When the reaction Co(CH3CH(CH3)NCHCNCH(CH3)CH3)* → Co* + CH3CH(CH3)NCHCNCH(CH3)CH3* on Co/Si-terminated CoSi(100) precovered with 12.8 Si per nm² (1.56 nm² cell) is calculated with r2SCAN+rVV10//rev-vdW-DF2 (remark: the same calculation in rev-vdW-DF2 missed its lab check on clean surfaces' barriers; the surface itself rearranges; the layer rearranges into a higher form than its reference, and a lower one may exist; the path may rise further; only an estimate, as no saddle converged; the slab's lower magnetic state isn't used), the reverse E_a relative to isolated adsorbed products is 1.33 eV. We ran r2SCAN molecular dynamics on one impact of a neutral 25 eV Xe atom on Cl:Si0.5Ge0.5(100)-2×1 with one terminal Cl on each of the two atoms of every dimer (incident along the normal, aimed at a point 0.1 Å from the highest Si atom, on a line that passes 0.64 Å from Cl 1.9 Å above the top and 0.10 Å from Si at the top, slab at 0 K, depths below the host's highest atom, negative above it) (remark: one trajectory, not a mean) and found that its E_kin of the slab at 654.9 fs is 4.03 eV. When an O atom (bonded to 1 In and 2 Ga; 2.79 Å from the defect) at an O vacancy (charge +2; the missing O was bonded to 3 Ga; nearest metals Ga at 2.2 Å, Ga at 2.6 Å, Ga at 2.9 Å, Ga at 3.1 Å and Ga at 3.1 Å) in a-In-Ga-O (cation ratio In:Ga = 1:5) is calculated with HSE06 on r2SCAN geometries (remark: such values missed their lab check; a learned potential made the glass), the ¹⁷O NMR quadrupolar coupling parameter C_Q is 5.97 MHz. We ran transition-state theory with Eckart tunneling on ωB97M-V//ωB97X-D3(BJ) on the gas-phase oxidative addition Rh(C2H4)Cp + SiHCl3 → RhH(SiCl3)(C2H4)Cp (remark: this method missed its lab check on rates; overstated, as the saddle lies below the reactants; may be far slower at low pressure) and found that its base-10 logarithm of the limiting high-pressure rate constant k_∞ in cm³ molecule⁻¹ s⁻¹ at 100 °C is -12.3, its base-10 logarithm of the limiting high-pressure rate constant k_∞ in cm³ molecule⁻¹ s⁻¹ at 200 °C is -12.9, its base-10 logarithm of the limiting high-pressure rate constant k_∞ in cm³ molecule⁻¹ s⁻¹ at 300 °C is -13.3 and its base-10 logarithm of the limiting high-pressure rate constant k_∞ in cm³ molecule⁻¹ s⁻¹ at 400 °C is -13.6. We ran rev-vdW-DF2//r2SCAN+rVV10 on N2/Si(111):CH3, with each top-layer Si bonded to a single CH3 (coverage 0.87 per nm², intact) (remark: not checked against measurements) and found that its energy of adsorption, negative when adsorption is favorable is -0.07 eV. We ran r2SCAN+rVV10 on the reaction P=O + HCl → P(Cl)-OH of one molecule with one P=O bond in borophosphosilicate glass (Si28B6P4O75, B:P:Si = 3:2:14) (at one 1.45 Å bond picked as typical, with the attacked P bonded to O at 1.45, O at 1.56, O at 1.56 and O at 1.58 Å, and the double bond's O to 1 P) (remark: the glass is a bond-switching model; includes a lasting rearrangement of the glass) and found that its ZPVE contribution to the reactant-complex energy (w.r.t. the infinitely separated molecule and glass) is 0.05 eV and its zero-point vibrational energy correction to the reaction energy (isolated molecule and bare glass as reactants) is 0.15 eV. When an ordered alloy with Bi on 1 of 8 P sites in InP (indium phosphide) [F-43m] (neutral In8P7Bi cell of symmetry F-43m, in shear on (111) along [11-2], other stresses relaxed) is calculated with DFT-r2SCAN, the strain energy at 21% shear strain is 70.3 meV/atom, the strain energy at 22.8% shear strain is 80.5 meV/atom, the strain energy at 24.5% shear strain is 91.0 meV/atom, the strain energy at 26.2% shear strain is 101.6 meV/atom, the strain energy at 28% shear strain is 112.1 meV/atom and the strain energy at 31.5% shear strain is 132.5 meV/atom. We ran r2SCAN+rVV10 on the reaction N2H4(g) → N2H3* + H* (dissociative adsorption; N2H3 goes to the Al atom and H to the N atom) at two top atoms that face each other across a trough (bare Al and bare N) on pristine AlN(10-10) (1.23 nm² cell) and found that its transition-state shift in the cell's outward dipole with respect to the surface before the reaction step is 0.64 e Å and its dipole change Δp along the outward normal, adsorbed products vs. surface before the step is 0.51 e Å.